Simulation summary

r2SCAN run on AlB2-type ErSi2, (0001)-plane biaxial strain: -2% (remark: doubtful: the run may have ended in a false, metastable or unconverged electronic or spin state) finished: average DOS within approximately ±0.2 eV of the Fermi level = 1.057 states/eV per atom, mean Fermi speed = 2.047 10⁵ m/s, spin polarization ratio near the Fermi energy = -59.10 %, maximum site-projected spin moment = 2.514 μB
PBE run on Ni2FeCo (space group P4mm), -2% uniaxial deformation along [001] finished: average DOS within approximately ±0.2 eV of the Fermi level = 1.013 states/eV per atom, mean Fermi speed = 2.815 10⁵ m/s, spin polarization ratio near the Fermi energy = -67.41 %, maximum site-projected spin moment = 2.600 μB, strain energy per atom = 2.626 meV/atom, uniaxial stress (+ tensile, − compressive) = -3.370 GPa
r2SCAN run on PbCdS2 (space group P4/mmm), 4 GPa finished: average DOS within approximately ±0.2 eV of the Fermi level = 0.103 states/eV per atom
TPSS run on Zr3NbC2Ge2 (space group Cmm2) finished: average DOS within approximately ±0.2 eV of the Fermi level = 0.547 states/eV per atom
LDA run on WMoN2 (space group P-3m1) finished: average DOS within approximately ±0.2 eV of the Fermi level = 0.434 states/eV per atom, mean Fermi speed = 7.415 10⁵ m/s
PBE run on In5Sn (space group R32), on the lattice of Hg5Sn finished: average DOS within approximately ±0.2 eV of the Fermi level = 0.498 states/eV per atom
PBEsol run on CoFeCaAs2 (space group I-4m2) finished: average DOS within approximately ±0.2 eV of the Fermi level = 0.558 states/eV per atom
LDA run on NiCo2Si6 (space group P-3m1), 8 GPa finished: average DOS within approximately ±0.2 eV of the Fermi level = 0.208 states/eV per atom